PW6B95-D3(BJ)//ωB97X-D3(BJ) predicts that the gas-phase oxidative addition Ir(MeCp) + CH3OH → IrH(CH3O)(MeCp) (remark: the same calculation in ωB97M-V missed its lab check on activation energies; strong spin-orbit coupling is left out) has a TS enthalpy relative to isolated reactants (triplet surface, T = 298 K) of -41.7 kJ mol⁻¹.
ωB97X-D3(BJ) predicts that gaseous GaF(OH) (name: fluoro(hydroxo)gallium) has a Ga partial atomic charge (Hirshfeld) of 0.52 e, a F partial atomic charge (Hirshfeld) of -0.31 e, a sum of Hirshfeld atomic charges over the OH ligand of -0.21 e, a Hirshfeld atomic spin population of gallium of 0.74, a Hirshfeld atomic spin population of fluorine of 0.09 and a Hirshfeld Nα − Nβ for the hydroxo ligand of 0.17.
CCSD(T)//ωB97X-D3(BJ) predicts that the gas-phase ion-pair formation e⁻ + InMe(OiPr) → In(OiPr)⁺ + CH3⁻ + e⁻ (remark: not checked against measurements) has a reaction threshold energy from thermochemistry at 0 K of 8.87 eV.
r²SCAN+rVV10 on rev-vdW-DF2 geometries predicts that an ordered monolayer of the thiol C11H24OS (R-SH → RS* + H*, R = 11-hydroxyundecyl, H* on a surface anion) on Al₂O₃(0001) (α phase, clean surface) (surface density 2.56 molecules per nm², 1 in each cell) (remark: this kind of calculation missed its lab check; such changes were mostly too negative) has a surface-dipole contribution to the work function change on coating (vacuum-level step, no band bending) of 0.57 eV.
HSE06 on r²SCAN+rVV10 geometries gives w-GaN with a 180° domain wall on (10-10) (zigzag 180° wall with IDB* atomic structure, +5% biaxial strain ⊥ Ps) (remark: not checked against measurements) a domain wall energy of 231 mJ/m² and a domain-wall migration barrier per unit area of 393.3 mJ/m².
r2SCAN gives an O vacancy near the interface of monoclinic HfO2(001) on amorphous SiO2 (5.9 Å into the monoclinic HfO2 from interface 1, total charge 0, reaction: among the atoms of the O vacancy + H2, a step that breaks Hf-H, Hf-H and Hf-H and forms Hf-H and Hf-H) (remark: one path at one site in one model; not checked against measurements) a formation energy of the initial state from the neutral site and gas-phase H₂ of -0.99 eV and a ΔEFS vs. neutral site + H₂(g) of -0.89 eV.
rev-vdW-DF2 predicts that Ti(NH₂)Cl on the N/Ti-terminated (100) surface of TiN has a shortest Ti-N distance (adsorbate Ti, surface N) of 1.88 Å, a nearest-neighbour distance from adsorbate Ti to surface Ti of 2.90 Å, a shortest Cl-Ti distance (adsorbate Cl, surface Ti) of 2.69 Å, a shortest N-Ti distance (adsorbate N, surface Ti) of 2.24 Å, a Ti-Cl bond length of the adsorbed species of 2.32 Å and a Ti-N bond length of the adsorbed species of 2.02 Å.
r²SCAN+rVV10 gives the reaction MoO2Cl2 → MoO2Cl* + Cl* at a full inhibitor layer of aniline (bound by aniline → aniline*; 1.8 per nm²) on bare Pt(111) slab (lateral cell area: 1.67 nm²) (remark: an unconfirmed saddle) a net Bader charge of the reacting Mo atom at the TS of 2.25 e and a net Bader charge of the reacting Cl atom at the TS of -0.51 e.
HSE06 ΔSCF predicts that an O atom (bonded to 1 Ga at 1.86 Å, 1 Zn at 1.99 Å and 2 In at 2.32 to 2.37 Å; 3.1 Å from the defect's centre; 3.1 Å into the amorphous InGa3Zn2O8 from the interface) at C on O's site with added H (charge +3; 0.7 Å into the amorphous InGa3Zn2O8 from the interface) in a stack of a-HfO₂ on a-InGa₃Zn₂O₈ (remark: atoms' shifts narrowly missed their lab check; one small model of the interface; includes a wider rearrangement of the stack; atoms move off their sites; a lower structure may be missing) has an O 1s XPS peak shift toward higher binding energy from the average position inside the amorphous InGa₃Zn₂O₈ before the defect is introduced of 0.47 eV.
CCSD(T)//PBE0-D3(BJ) gives the gas-phase reaction GeH3(SiH3) → GeH2 + SiH4 (remark: the same calculation in ωB97M-V missed its lab check; the saddle lies below the separated products) a ΔH^‡(298 K), single step of 151.3 kJ mol⁻¹.
HSE06 predicts that an O vacancy with added 2 F near the interface of amorphous SiO2 on amorphous InGaZnO4 (model 2) (1.3 Å into the amorphous InGaZnO4 from interface 2) (remark: one site in one model; a lower structure may be missing; not checked against measurements) has a ΔE of the passivation reaction with F₂ molecules as reference, EF = midgap of a-InGaZnO₄ (ΔE < 0 exothermic) of -5.08 eV and a passivation energy by reaction with 2 HF molecules and release of H₂, negative if exothermic, Fermi level at midgap of amorphous InGaZnO₄ of 0.73 eV.
r²SCAN on HSE06 geometries gives an indium substitutional on hafnium in m-hafnia (charge 0, spin 1/2, about C1 symmetry, nucleus: O with 3 Hf at 2.16 to 2.25 Å and 1 In at 2.22 Å, 2.62 Å from the atom with the most spin) (remark: a lower, rearranged state exists) a ¹⁷O quadrupole coupling constant of -1.25 MHz and a ∫(ρ↑ − ρ↓) dV over the atom's Voronoi cell of 0.023 electrons.
r²SCAN on HSE06 geometries predicts that a defect pair of a fluorine interstitial defect and a nitrogen substitutional on oxygen in α-quartz silicon dioxide (P3₂21) (charge -1, spin 1/2, about C1 symmetry, nucleus: F with 1 Si at 1.72 Å, part of the defect, 2.22 Å from the atom with the most spin) (remark: in a test radical the isotropic part was over 25% off the all-electron value) has an a_iso(¹⁹F) of 228 MHz and an anisotropic hf coupling A_aniso of ¹⁹F (A∥ = A_iso + 2A_aniso) of 176 MHz.
r2SCAN gives an O atom (bonded to 1 In and 2 Ga; 3.98 Å from the defect) at an O vacancy holding two H (charge +2; as one H on metal and a hydroxyl; the missing O was bonded to 2 In and 1 Ga; nearest metals Ga at 1.7 Å, In at 2.0 Å, In at 2.4 Å, Ga at 3.3 Å and Zn at 3.8 Å) in amorphous InGaZnO4 of low density (4.75 g/cm³) (remark: not checked against measurements; a learned potential made the glass; without the cell's charged background, about 0.2 eV higher per unit of positive charge; with the core hole its sign may differ) an initial-state O 1s binding energy relative to the average for oxygen in the defect-free film of 0.15 eV and an initial-state ΔBE(O 1s) vs. the same atom without the defect of -0.02 eV.
RPBE//r²SCAN+rVV10 gives the reaction Y* + F* + C2H6(g) → Y(C2H5)* + HF(g) at a top Y atom (originally bonded to 8 F) on (010) surface of YF₃ (lateral cell area of 1.66 nm²) (remark: not checked against measurements) a ligand uptake energy (negative = exothermic) of 3.16 eV.
rev-vdW-DF2 gives the elementary step SiCl₃N(CH₃)₂* + * → N(CH₃)₂* + SiCl₃* on tetragonal WSi₂(112) with Si termination (remark: this method missed its lab check; only an estimate, as no saddle converged) a barrier height from the adsorbed reactant to the transition state of 1.24 eV and an apparent activation barrier, referenced to the gas-phase reactant of 0.27 eV.
ωB97M-V//ωB97X-D3(BJ) predicts that the gas-phase dissociative electron attachment e⁻ + GaMe(SiMe3) → Ga(SiMe3) + CH3⁻ (remark: not checked against measurements) has a reaction threshold energy from thermochemistry at 0 K of 1.74 eV.
ωB97M-V with measured sublimation enthalpies and rev-vdW-DF2's formation energy of the solid predicts that the reaction Ni(CH2CHCH2)Cp(g) + 6 SiH2Cl2(g) → NiSi2(s) + CpH(g) + 4 SiHCl3(g) + CH3CHCH2(g) + 3 H2(g) (remark: this method missed its lab check) has a heat of reaction at 298 K (ΔH) of -3.09 eV.
r²SCAN+rVV10 gives gadolinium-doped tetragonal Hf₀.₅Zr₀.₅O₂ (space group P42/nmc) with Gd on 18.8% of its cation sites and compensating vacancies on 4.69% of its O sites (relaxed lattice parameters and positions (zero stress), one Hf₁₃Zr₁₃Gd₆O₆₁ SQS, no configurational averaging) (remark: this method missed its lab check; the polar phase is strongly distorted; a more distorted form of the stress-free polar phase is lower; the tetragonal cell is distorted, and is tetragonal only on average; nearer to cubic than to tetragonal) a ΔE relative to the polar Pca2_1 phase of -83.0 meV per formula unit.
rev-vdW-DF2 predicts that the reaction Mo(C6H6)* + O* → Mo(cyclo[CCHCHCHCHCH])* + OH* on Mo(321) (remark: this method missed its lab check; the barrier may be far too high, as the path may not begin at the reactant's lowest pose) has an activation barrier with respect to the separately adsorbed reactants of 1.52 eV.
PBE0-D3(BJ)//ωB97X-D3(BJ) predicts that the gas-phase oxidative addition Rh(hfac)(CO) + NH3 → RhH(hfac)(NH2)(CO) (hfac: hexafluoroacetylacetonate) (remark: the same calculation in ωB97M-V missed its lab check on activation energies) has a ΔH‡(298 K) relative to separated reactants on the singlet surface of -12.3 kJ mol⁻¹.
ωB97M-V//PBE0-D3(BJ) predicts that the gas-phase reaction InH2(NEtMe) → InH2(NHMe) + C2H4 (remark: not checked against measurements) has a ΔH^‡(298 K), single step of 278.3 kJ mol⁻¹, a Gibbs activation energy of the one-step reaction at 298 K and 1 bar of 275 kJ mol⁻¹, a Gibbs activation energy of the one-step reaction at 500 K and 1 bar of 273 kJ mol⁻¹ and a Gibbs activation energy of the one-step reaction at 700 K and 1 bar of 272 kJ mol⁻¹.
LAK predicts that FeAl₆ (Cmcm) (structure optimized with r2SCAN, axes chosen so that c > a > b) has an areal ballistic conductance for transport normal to the (001) plane of 0.364 ×10¹⁵ S/m², an areal ballistic conductance for transport normal to the (100) plane of 0.165 ×10¹⁵ S/m², an areal ballistic conductance for transport normal to the (010) plane of 0.397 ×10¹⁵ S/m², an areal ballistic conductance for transport normal to the (110) plane of 0.323 ×10¹⁵ S/m², an areal ballistic conductance for transport normal to the (101) plane of 0.281 ×10¹⁵ S/m² and an areal ballistic conductance for transport normal to the (011) plane of 0.397 ×10¹⁵ S/m².
r²SCAN+rVV10//rev-vdW-DF2 predicts that SiHF(ads) → SiF(ads) + H(ads) on Si-terminated NbSi₂(10-12) (remark: not checked against measurements; the surface itself rearranges) has a reaction energy at infinite separation of the adsorbed species of -0.45 eV.
r²SCAN+rVV10 predicts that O₂ adsorbed on fluorinated rutile SnO₂(110) with 4.7 terminal and 4.7 bridging F per nm² (intact molecule, surface coverage 0.78 nm^-2) (remark: not checked against measurements; the gap nearly closes, so it's sensitive to the cell and method; depends on the slab's thickness) has an adsorption energy (negative if bound) of -0.16 eV.
r2SCAN predicts that an In atom (bonded to 5 O and 1 H; to 5 O without the defect; 2.07 Å from the defect) at interstitial H (charge -1; as H on metal; nearest metals Zn at 1.6 Å, In at 2.1 Å, Zn at 2.6 Å, Zn at 3.2 Å and Zn at 3.2 Å) in amorphous indium-zinc oxide (1:5 In:Zn) (remark: such values missed their lab check, which had only other elements; a learned potential made the glass; usually not the lowest form at this charge) has a C_Q (e²qQ/h) of ¹¹⁵In of -116 MHz and an EFG tensor asymmetry of 0.04.
ωB97M-V/C-PCM//B3LYP-D4 predicts that the cleavage of the Si–Ge bond by aqueous HF₂⁻ in the SiH(OH)₂-GeH₃ cluster model of SiGe (with 3 extra explicit water molecules and 1 M etchant, via an associative route) (remark: this method missed its lab check; the change with temperature is unreliable; ωB97M-V's barriers for Ge and SiGe are far above those from measured etch rates) has a lg(k/s⁻¹) per bond from Eyring theory at 80 °C and c(etchant) = 1 mol/L of 3.6.
r2SCAN gives an O atom (bonded to 3 Ga; 2.84 Å from the defect) at interstitial H (charge +1; as a hydroxyl; nearest metals Zn at 2.3 Å, Ga at 2.4 Å, Ga at 2.8 Å, Zn at 3.0 Å and Zn at 3.1 Å) in amorphous gallium-zinc oxide (1:2 Ga:Zn) (remark: not checked against measurements; a learned potential made the glass; includes a lasting rearrangement of the glass; without the cell's charged background, about 0.2 eV higher per unit of positive charge; with the core hole its sign may differ) an initial-state O 1s binding energy relative to the average for oxygen in the defect-free film of 0.59 eV and an initial-state ΔBE(O 1s) vs. the same atom without the defect of 0.20 eV.
RPBE predicts that interstitial C at the coincidence interface of B20 CoSi(001) with N-terminated TiN(111) (one solute atom per 1.15 nm², with TiN strained 1.5% and -2.4% to fit a 6:15 surface-cell match at 0° rotation) (remark: the same calculation in r2SCAN missed its lab check; an idealized interface, with no sites tried inside the TiN; the host has moments that may be an artifact; the interface was relaxed in a higher electronic state) has a Rice-Wang ΔW_sep per solute, solute retained on the cleaved CoSi surface (< 0 embrittling) of 0.91 eV.
B2GP-PLYP-D3(BJ)//ωB97X-D3(BJ) predicts that the reaction Rh(NH₂)₃(g) + e⁻ → Rh(NH₂)₂⁺(g) + NH₂⁻(g) + e⁻ (remark: not checked against measurements; a ground state's spin is unsure) has a reaction threshold energy from thermochemistry at 0 K of 10.35 eV.
r²SCAN+rVV10 gives (Be, Sn)-codoped w-GaN with Be on 4.17% and Sn on 4.17% of cation sites (relaxed lattice parameters and positions (zero stress), one Ga₄₄Be₂Sn₂N₄₈ SQS, no configurational averaging) (remark: not checked against measurements) a squared thickness-mode coupling factor k_t² of 1.6 %.
ωB97M-V//ωB97X-D3(BJ) predicts that the gas-phase reaction CoCp(CO) + C6H5OH → CoH(OC6H5)Cp(CO) (second reactant: a molecular model of a phenolic hydroxyl; surface modeled: an oxidised carbon mask, or a resist) (remark: not checked against measurements) has a ΔH_rxn at 298 K of 25.2 kJ mol⁻¹, a Gibbs free energy of reaction at 100 °C and 1 bar of 100.0 kJ mol⁻¹, a Gibbs free energy of reaction at 200 °C and 1 bar of 121.0 kJ mol⁻¹, a Gibbs free energy of reaction at 300 °C and 1 bar of 142.0 kJ mol⁻¹ and a Gibbs free energy of reaction at 400 °C and 1 bar of 162.9 kJ mol⁻¹.